Calculated properties

Task: estimate the PET-OMat-S (machine-learned potential) result for MgZn2P2 (P-3m1) (remark: without LO-TO splitting).
Answer: highest Γ-point phonon frequency 288 cm⁻¹